Computed values

CuGaTe₂ (space group #156), electrons in the conduction band | r2SCAN + SOC (remark: The undoped crystal's own electrons and holes change the coefficient by 10 μV/K or more up to 10²⁰ per cm³ at 300 K, up to 10²¹ at 600 K and up to 10²¹ at 900 K, and the second set's often at heavier doping and lower temperature too. Those values hang on the overlap, and on giving electrons and holes the same relaxation time. r2SCAN can close a real gap) | thermopower at 300 K for a doping level of 1e+18 cm⁻³: -43 μV/K | thermopower at 300 K for a doping level of 1e+19 cm⁻³: -45 μV/K | thermopower at 300 K for a doping level of 1e+20 cm⁻³: -55 μV/K | thermopower at 300 K for a doping level of 1e+21 cm⁻³: -54 μV/K
ordered Cs₀.₅Li₀.₅F (space group #15), hole carriers | HSE06 + SOC (remark: The holes are so heavy that they may hop rather than move in bands, which the calculation assumes) | thermopower at 300 K for a doping level of 1e+18 cm⁻³: 803 μV/K | thermopower at 300 K for a doping level of 1e+19 cm⁻³: 605 μV/K | thermopower at 300 K for a doping level of 1e+20 cm⁻³: 407 μV/K | thermopower at 300 K for a doping level of 1e+21 cm⁻³: 214 μV/K
laitakarite (Bi₄Se₃), electrons in the conduction band | r2SCAN + SOC (remark: The undoped crystal's own electrons and holes change the coefficient by 10 μV/K or more up to 10²⁰ per cm³ at 300 K, up to 10²¹ at 600 K and up to 10²¹ at 900 K, and the second set's often at heavier doping and lower temperature too. Those values hang on the overlap, and on giving electrons and holes the same relaxation time. r2SCAN can close a real gap. HSE06 gives these bands no gap) | thermopower at 300 K for a doping level of 1e+18 cm⁻³: -49 μV/K | thermopower at 300 K for a doping level of 1e+19 cm⁻³: -49 μV/K | thermopower at 300 K for a doping level of 1e+20 cm⁻³: -47 μV/K | thermopower at 300 K for a doping level of 1e+21 cm⁻³: -27 μV/K
Ba₄Sn₂O (space group #11), hole carriers | r2SCAN + SOC (remark: The undoped crystal's own electrons and holes change the coefficient by 10 μV/K or more up to 10²⁰ per cm³ at 300 K, up to 10²⁰ at 600 K and up to 10²⁰ at 900 K, and the second set's often at heavier doping and lower temperature too. Those values, of which some even have their sign reversed, hang on the overlap, and on giving electrons and holes the same relaxation time. r2SCAN can close a real gap. HSE06 gives these bands no gap) | thermopower at 300 K for a doping level of 1e+18 cm⁻³: -17 μV/K | thermopower at 300 K for a doping level of 1e+19 cm⁻³: -8 μV/K | thermopower at 300 K for a doping level of 1e+20 cm⁻³: 50 μV/K | thermopower at 300 K for a doping level of 1e+21 cm⁻³: 10 μV/K
Ca3MgSe4 (space group P4/mmm), holes | HSE06 + SOC | thermopower at 300 K for a doping level of 1e+18 cm⁻³: 474 μV/K | thermopower at 300 K for a doping level of 1e+19 cm⁻³: 284 μV/K | thermopower at 300 K for a doping level of 1e+20 cm⁻³: 121 μV/K | thermopower at 300 K for a doping level of 1e+21 cm⁻³: 24 μV/K
N-Nb2O5 (space group C2/m), electrons | r2SCAN + SOC | thermopower at 300 K for a doping level of 1e+18 cm⁻³: -465 μV/K | thermopower at 300 K for a doping level of 1e+19 cm⁻³: -270 μV/K | thermopower at 300 K for a doping level of 1e+20 cm⁻³: -97 μV/K | thermopower at 300 K for a doping level of 1e+21 cm⁻³: -15 μV/K
NASICON-type AgZr₂(PO₄)₃, electrons in the conduction band | HSE06 + SOC (remark: The electrons are so heavy that they may hop rather than move in bands, which the calculation assumes) | thermopower at 300 K for a doping level of 1e+18 cm⁻³: -722 μV/K | thermopower at 300 K for a doping level of 1e+19 cm⁻³: -524 μV/K | thermopower at 300 K for a doping level of 1e+20 cm⁻³: -325 μV/K | thermopower at 300 K for a doping level of 1e+21 cm⁻³: -125 μV/K
AgBiCr2O8 (space group I-4), holes | r2SCAN + SOC (remark: The undoped crystal's own electrons and holes change the coefficient by 10 μV/K or more up to 10¹⁹ per cm³ at 900 K, and the second set's often at heavier doping and lower temperature too. Those values hang on the gap, and on giving electrons and holes the same relaxation time. r2SCAN usually makes a gap too narrow. HSE06 gives these bands a gap of 2.28 eV; The holes are so heavy that they may hop rather than move in bands, which the calculation assumes) | thermopower at 300 K for a doping level of 1e+18 cm⁻³: 763 μV/K | thermopower at 300 K for a doping level of 1e+19 cm⁻³: 565 μV/K | thermopower at 300 K for a doping level of 1e+20 cm⁻³: 367 μV/K | thermopower at 300 K for a doping level of 1e+21 cm⁻³: 175 μV/K
Ga4Sb3As (space group P-43m), electrons | HSE06 + SOC | thermopower at 300 K for a doping level of 1e+18 cm⁻³: -246 μV/K | thermopower at 300 K for a doping level of 1e+19 cm⁻³: -89 μV/K | thermopower at 300 K for a doping level of 1e+20 cm⁻³: -31 μV/K
Sr2TiO4 (space group P21/c), holes | HSE06 + SOC (remark: The holes are so heavy that they may hop rather than move in bands, which the calculation assumes) | thermopower at 300 K for a doping level of 1e+18 cm⁻³: 703 μV/K | thermopower at 300 K for a doping level of 1e+19 cm⁻³: 505 μV/K | thermopower at 300 K for a doping level of 1e+20 cm⁻³: 309 μV/K | thermopower at 300 K for a doping level of 1e+21 cm⁻³: 128 μV/K
defect chalcopyrite ZnIn₂Se₄, hole carriers | r2SCAN + SOC | thermopower at 300 K for a doping level of 1e+18 cm⁻³: 499 μV/K | thermopower at 300 K for a doping level of 1e+19 cm⁻³: 310 μV/K | thermopower at 300 K for a doping level of 1e+20 cm⁻³: 153 μV/K | thermopower at 300 K for a doping level of 1e+21 cm⁻³: 54 μV/K
LiBaB3S6 (space group Cc), holes | r2SCAN + SOC | thermopower at 300 K for a doping level of 1e+18 cm⁻³: 662 μV/K | thermopower at 300 K for a doping level of 1e+19 cm⁻³: 464 μV/K | thermopower at 300 K for a doping level of 1e+20 cm⁻³: 269 μV/K | thermopower at 300 K for a doping level of 1e+21 cm⁻³: 90 μV/K
InGa₂Sb₃ (space group #9), electrons in the conduction band | HSE06 + SOC | thermopower at 300 K for a doping level of 1e+18 cm⁻³: -96 μV/K | thermopower at 300 K for a doping level of 1e+19 cm⁻³: -57 μV/K | thermopower at 300 K for a doping level of 1e+20 cm⁻³: -81 μV/K
Ag2In2GeSe6 (space group Cc), electrons | HSE06 + SOC | thermopower at 300 K for a doping level of 1e+18 cm⁻³: -282 μV/K | thermopower at 300 K for a doping level of 1e+19 cm⁻³: -114 μV/K | thermopower at 300 K for a doping level of 1e+20 cm⁻³: -34 μV/K
Sn₃TeSeS (space group #11), electrons in the conduction band | r2SCAN + SOC (remark: The undoped crystal's own electrons and holes change the coefficient by 10 μV/K or more up to 10¹⁸ per cm³ at 600 K and up to 10¹⁹ at 900 K, and the second set's often at heavier doping and lower temperature too. Those values hang on the gap, and on giving electrons and holes the same relaxation time. r2SCAN usually makes a gap too narrow. HSE06 gives these bands a gap of 0.54 eV) | thermopower at 300 K for a doping level of 1e+18 cm⁻³: -337 μV/K | thermopower at 300 K for a doping level of 1e+19 cm⁻³: -156 μV/K | thermopower at 300 K for a doping level of 1e+20 cm⁻³: -46 μV/K
sibirskite (CaBO₂(OH)), electrons in the conduction band | r2SCAN + SOC | thermopower at 300 K for a doping level of 1e+18 cm⁻³: -411 μV/K | thermopower at 300 K for a doping level of 1e+19 cm⁻³: -220 μV/K | thermopower at 300 K for a doping level of 1e+20 cm⁻³: -71 μV/K
lautite (CuAsS) (space group #62), electrons in the conduction band | r2SCAN + SOC (remark: The undoped crystal's own electrons and holes change the coefficient by 10 μV/K or more up to 10¹⁹ per cm³ at 300 K, up to 10²⁰ at 600 K and up to 10²⁰ at 900 K, and the second set's often at heavier doping and lower temperature too. Those values hang on the overlap, and on giving electrons and holes the same relaxation time. r2SCAN can close a real gap. HSE06 gives these bands a gap of 0.57 eV) | thermopower at 300 K for a doping level of 1e+18 cm⁻³: -62 μV/K | thermopower at 300 K for a doping level of 1e+19 cm⁻³: -120 μV/K | thermopower at 300 K for a doping level of 1e+20 cm⁻³: -129 μV/K | thermopower at 300 K for a doping level of 1e+21 cm⁻³: -36 μV/K
Ba(IO₃)₂ (space group #15), electrons in the conduction band | HSE06 + SOC | thermopower at 300 K for a doping level of 1e+18 cm⁻³: -601 μV/K | thermopower at 300 K for a doping level of 1e+19 cm⁻³: -404 μV/K | thermopower at 300 K for a doping level of 1e+20 cm⁻³: -215 μV/K | thermopower at 300 K for a doping level of 1e+21 cm⁻³: -63 μV/K
DySBr (space group Pmmn), holes | DFT-HSE06 | thermopower at 300 K for a doping level of 1e+18 cm⁻³: 508 μV/K | thermopower at 300 K for a doping level of 1e+19 cm⁻³: 311 μV/K | thermopower at 300 K for a doping level of 1e+20 cm⁻³: 126 μV/K | thermopower at 300 K for a doping level of 1e+21 cm⁻³: 42 μV/K
layered LiNbO₂, electrons in the conduction band | HSE06 + SOC | thermopower at 300 K for a doping level of 1e+18 cm⁻³: -642 μV/K | thermopower at 300 K for a doping level of 1e+19 cm⁻³: -445 μV/K | thermopower at 300 K for a doping level of 1e+20 cm⁻³: -263 μV/K | thermopower at 300 K for a doping level of 1e+21 cm⁻³: -143 μV/K
C6H3KN2O4 (space group Cc), holes | HSE06 + SOC (remark: The holes are so heavy that they may hop rather than move in bands, which the calculation assumes) | thermopower at 300 K for a doping level of 1e+18 cm⁻³: 739 μV/K | thermopower at 300 K for a doping level of 1e+19 cm⁻³: 541 μV/K | thermopower at 300 K for a doping level of 1e+20 cm⁻³: 343 μV/K | thermopower at 300 K for a doping level of 1e+21 cm⁻³: 146 μV/K
ordered AgAlTe₁.₅Se₀.₅ (space group #5), electrons in the conduction band | HSE06 + SOC | thermopower at 300 K for a doping level of 1e+18 cm⁻³: -258 μV/K | thermopower at 300 K for a doping level of 1e+19 cm⁻³: -97 μV/K | thermopower at 300 K for a doping level of 1e+20 cm⁻³: -26 μV/K
Li₂ZrF₆ (space group #15), hole carriers | HSE06 + SOC (remark: The holes are so heavy that they may hop rather than move in bands, which the calculation assumes) | thermopower at 300 K for a doping level of 1e+18 cm⁻³: 749 μV/K | thermopower at 300 K for a doping level of 1e+19 cm⁻³: 551 μV/K | thermopower at 300 K for a doping level of 1e+20 cm⁻³: 353 μV/K | thermopower at 300 K for a doping level of 1e+21 cm⁻³: 162 μV/K
HoAl₃(BO₃)₄ (space group #155), electrons in the conduction band | r2SCAN + SOC | thermopower at 300 K for a doping level of 1e+18 cm⁻³: -702 μV/K | thermopower at 300 K for a doping level of 1e+19 cm⁻³: -504 μV/K | thermopower at 300 K for a doping level of 1e+20 cm⁻³: -307 μV/K | thermopower at 300 K for a doping level of 1e+21 cm⁻³: -123 μV/K